Calculated properties

[HSE06] 4H-SiC, Hᵢ–Oᵢ center, 4H polytype, charge 0, spin 1/2, about C1 symmetry, nucleus: C with 4 Si at 1.83 to 1.87 Å, 1.83 Å from the atom with the most spin (remark: this charge is never the stable one): A_iso(¹³C) = 34.7 MHz, dipolar ¹³C hyperfine coupling constant T (A∥ = a_iso + 2T) = 0.61 MHz, net spin within the atom's Voronoi cell = 0.027 electrons, Ns↑ − Ns↓ in the atom's PAW sphere = 0.004 electrons, integrated p spin density inside the atomic PAW sphere = -0.001 electrons